First-principles data

[PBEsol] CsPbInBrCl5 (P1): E_mix (ref. CsPbInCl6 and CsPbInBr6, both P312) = -0.467 meV per atom